First-principles data

r2SCAN+SOC run on tetragonal Si6C (I-4m2, No. 119), Ge_Si center (site 4 of 7), doped with 8.33% germanium finished: DOS within ~0.4 eV of E_F = 0.038 states/eV per atom
OFR2 run on Y2RuIn3 (P63/mmc) finished: DOS within ~0.4 eV of E_F = 0.578 states/eV per atom
OFR2 run on 211 MAX phase AlNb2C, Cd_Al center, doped with 25% cadmium finished: DOS within ~0.4 eV of E_F = 0.419 states/eV per atom
SOGGA11 run on tetragonal SnZnPdIr (I-4m2, No. 119), neutral Zn_Ir center, supercell of 32 atoms finished: DOS within ~0.4 eV of E_F = 0.431 states/eV per atom
r2SCAN+rVV10 run on monoclinic FeLaSi2 (P2_1/m, No. 11) finished: DOS within ~0.4 eV of E_F = 0.527 states/eV per atom
TM run on tetragonal Ir (iridium) (I4/mmm, No. 139), Nb_Ir center, on 1 of 36 sublattice sites finished: DOS within ~0.4 eV of E_F = 0.927 states/eV per atom
HSE06 hybrid DFT run on monoclinic SnAg5Pd6 (P2/m, No. 10), neutral Sn_Ag center (next to 2 Ag, 8 Pd and 2 Sn), supercell of 24 atoms finished: DOS within ~0.4 eV of E_F = 0.250 states/eV per atom
HSE12 run on tetragonal Y2La2Ge2O (I4/mmm, No. 139), B_O center, on 1 of 5 sublattice sites (remark: doubtful: the average over energy may be far from the value at the Fermi level itself, and can even change the other way) finished: DOS within ~0.4 eV of E_F = 0.500 states/eV per atom
r2SCAN+rVV10 run on Y3NiIn5 (P31m), neutral In vacancy (12-fold site), 27-atom cell finished: DOS within ~0.4 eV of E_F = 0.405 states/eV per atom
GGA-PBEsol run on orthorhombic TiZrHf2Si8 (C222, No. 21), neutral Zr_Hf center, supercell of 24 atoms finished: DOS within ~0.4 eV of E_F = 0.345 states/eV per atom
HSE06 hybrid DFT run on tetragonal Al3Co3Ti2 (P4mm, No. 99), neutral V_Co center (next to 2 Al, 6 Co and 4 Ti), supercell of 32 atoms finished: DOS within ~0.4 eV of E_F = 0.394 states/eV per atom
HSE06 hybrid DFT run on monoclinic Cu6Ni4RuCo (Cm, No. 8) finished: DOS within ~0.4 eV of E_F = 0.282 states/eV per atom, spin polarisation near the Fermi level = -11.46 %, largest local spin magnetic moment μ_spin = 2.270 Bohr magnetons
HSE06 hybrid DFT run on orthorhombic InAg3 (Pmmn, No. 59) finished: DOS within ~0.4 eV of E_F = 0.255 states/eV per atom
HSE06 hybrid DFT run on monoclinic In2Se (indium(I) selenide) (C2/m, No. 12), Cd_In center (next to 4 In and 2 Se), on 1 of 16 sublattice sites finished: DOS within ~0.4 eV of E_F = 0.154 states/eV per atom
HSE06+D3(BJ) run on 1T-niobium disulfide finished: DOS within ~0.4 eV of E_F = 0.445 states/eV per atom
vdW-DF3-opt1 run on TaSi2C3 (Cmc21) finished: DOS within ~0.4 eV of E_F = 0.264 states/eV per atom
LDA (VWN) run on A15 SnMo3 (Pm-3n, No. 223), W_Sn center, on 1 of 8 sublattice sites finished: DOS within ~0.4 eV of E_F = 0.677 states/eV per atom
r2SCAN+D3(BJ) run on tetragonal Pd9V2Mg (P4/mmm, No. 123), neutral Pd_V center, supercell of 48 atoms (remark: doubtful) finished: DOS within ~0.4 eV of E_F = 0.897 states/eV per atom, spin polarisation near the Fermi level = 20.70 %, net magnetic moment of the simulation cell (spin only) = 6.18 Bohr magnetons, largest local spin magnetic moment μ_spin = 1.826 Bohr magnetons
GGA-PBEsol run on rhombohedral CuCo3Nb2 (R-3m, No. 166), neutral Cu_Co center, supercell of 24 atoms finished: DOS within ~0.4 eV of E_F = 1.357 states/eV per atom
HSE03 run on trigonal W2Nb3Ta3C4 (P3m1, No. 156) finished: DOS within ~0.4 eV of E_F = 0.308 states/eV per atom
r2SCAN+D3(BJ) run on trigonal SnZr4Se5Te5 (P3m1, No. 156), S_Se center (site 5 of 5), on 1 of 20 sublattice sites finished: DOS within ~0.4 eV of E_F = 0.200 states/eV per atom
rVV10 run on trigonal YSb4Te7 (P-3m1, No. 164), Bi_Sb center (3-fold site), on 1 of 12 sublattice sites finished: DOS within ~0.4 eV of E_F = 0.432 states/eV per atom
r2SCAN meta-GGA run on tetragonal PtRh (P4/nmm, No. 129), neutral V_Pt center, supercell of 32 atoms finished: DOS within ~0.4 eV of E_F = 1.429 states/eV per atom
GGA-PBEsol run on Ta2NbSi2 (P4/mbm), W substituting for Nb, 1 in 6 finished: DOS within ~0.4 eV of E_F = 0.559 states/eV per atom